IrSnSe (space group P21/c), (110) surface, 8.6 Å film by LAK (remark: doubtful: it includes the strain energy of another functional's geometry) -> surface energy 1.0 J/m2
TiMo2 (space group P-3m1), (10-10) surface, 7.6 Å film by PET-MAD-S 1.6 (machine-learned potential) -> surface energy 3.1 J/m2
AuInBi intermetallic (space group P63mc), (11-20) facet, 9.0 Å thick by DFT (r2SCAN) -> surface energy 0.3 J/m2
Cs2In2As2O (space group C2/m), (010) facet, 10.8 Å thick by MACE-MPA-0 (machine-learned potential) -> surface energy 0.4 J/m2
MgLaPd intermetallic (space group P-62m), (10-10) facet, 19.8 Å thick by r2SCAN+SOC (remark: doubtful: it includes the strain energy of another functional's geometry) -> surface energy 1.0 J/m2
RuRh2NiAl4 intermetallic (space group P4mm), (110) facet, 8.4 Å thick by r2SCAN+rVV10 -> surface energy 2.4 J/m2
tungsten germanide WGe2 (space group I4/mmm), (101) facet, 15.3 Å thick by DFT (LDA) (remark: doubtful: it includes the strain energy of another functional's geometry) -> surface energy 1.8 J/m2
TiRuRhAl intermetallic (space group F-43m), (110) facet, 10.6 Å thick by r2SCAN-L (remark: doubtful: it includes the strain energy of another functional's geometry) -> surface energy 2.4 J/m2
V3Mo2Ru intermetallic (space group P4/mmm), (101) facet, 11.4 Å thick by DFT (r2SCAN) -> surface energy 3.2 J/m2
CoPt2Al4 intermetallic (space group R-3m), (0001) facet, 13.5 Å thick by HSEsol+SOC (remark: doubtful: it includes the strain energy of another functional's geometry) -> surface energy 1.6 J/m2
Pb2SeTe (space group I41/amd), (101) facet, 11.2 Å thick by WC (remark: doubtful: it includes the strain energy of another functional's geometry) -> surface energy 0.3 J/m2
CaRhZn intermetallic (space group Pnma), (010) facet, 13.1 Å thick by DFT (PBEsol) -> surface energy 1.1 J/m2